Calculated properties

We ran r2SCANh on Bi6MoO12 [P21] and found that its theoretical min. direct gap is 3.62 eV, its theoretical E_gap with SO coupling is 3.15 eV, its density is 8.22 g cm⁻³ and its energy relative to competing phases is 22 meV per atom.